r²SCAN predicts that a substitutional bismuth impurity at the lithium site (BiLi) in LiNbO3-type lithium tantalate has a distance from the Bi atom to its nearest neighbour, O (charge +4) of 2.07 Å, a displacement of the Bi atom from the lattice site (charge +4) of 0.01 Å, a distance from the Bi atom to its nearest neighbour, O (charge +2) of 2.24 Å and a displacement of the Bi atom from the lattice site (charge +2) of 0.31 Å.